Simulation summary

At the r2SCAN level, an O atom (bonded to 1 Ga and 2 Zn; to 1 Ga and 3 Zn without the defect; 3.63 Å from the defect) at interstitial H (charge -1; as a hydroxyl; nearest metals Zn at 2.5 Å, Ga at 2.5 Å, Zn at 2.5 Å, Ga at 2.6 Å and Ga at 3.0 Å) in amorphous gallium-zinc oxide (1:1 Ga:Zn) (remark: not checked against measurements; a learned potential made the glass; metals trap two of the electrons; includes a lasting rearrangement of the glass; without the cell's charged background, about 0.2 eV higher per unit of positive charge; with the core hole its sign may differ) shows an initial-state O 1s core-level shift (CLS) from the mean O binding energy in the defect-free film of -0.54 eV and an initial-state O 1s core-level binding energy shift relative to the same atom in the defect-free structure of -0.78 eV. According to r2SCAN, an O atom (neighbours Ga at 1.86 Å (which has 4 O), Zn at 1.98 Å (4 O), Zn at 2.00 Å (5 O)) in amorphous Ga-Zn oxide (Ga:Zn = 2:1) (defect-free, quenched sample 3) (remark: not checked against measurements; a learned potential made the glass) has an initial-state O 1s core-level shift (CLS) from the mean O binding energy in the defect-free film of -0.57 eV. At the r2SCAN level, an O atom (bonded to 4 In; 3.34 Å from the defect) at interstitial H (charge +1; as a hydroxyl; nearest metals In at 2.5 Å, In at 2.7 Å, In at 2.9 Å, In at 3.2 Å and In at 3.3 Å) in amorphous In-Ga oxide (In:Ga = 3:1) (remark: not checked against measurements; a learned potential made the glass; without the cell's charged background, about 0.2 eV higher per unit of positive charge; with the core hole its sign may differ) shows an initial-state O 1s core-level shift (CLS) from the mean O binding energy in the defect-free film of 0.00 eV and an initial-state O 1s core-level binding energy shift relative to the same atom in the defect-free structure of -0.06 eV. At the r2SCAN level, an O atom (neighbours Ga at 1.83 Å (which has 4 O), Ga at 1.91 Å (4 O), Zn at 1.99 Å (4 O); 2.49 Å from the defect) at interstitial H (charge -1; as H on metal; nearest metals Ga at 1.6 Å, Ga at 2.3 Å, Ga at 2.8 Å, Ga at 2.9 Å and Zn at 3.0 Å) in amorphous Ga-Zn oxide (Ga:Zn = 5:1) (remark: not checked against measurements; a learned potential made the glass; usually not the lowest form at this charge; without the cell's charged background, about 0.2 eV higher per unit of positive charge; with the core hole its sign may differ) shows an initial-state O 1s core-level shift (CLS) from the mean O binding energy in the defect-free film of -0.25 eV and an initial-state O 1s core-level binding energy shift relative to the same atom in the defect-free structure of -0.83 eV.